DFT results

* gaseous IrCp(CO)(CNMe), name: carbonyl(cyclopentadienyl)(methyl isocyanide)iridium: ωB97X-D3(BJ) shortest distance from the central iridium atom to a ligand carbon atom 1.841 Å, max. central atom-ligand distance d(Ir-C) 2.295 Å, C–Ir–C angle 88 °, smallest C–Ir–Cp bond angle 134 °, maximum C–Ir–Cp_cent angle 138 °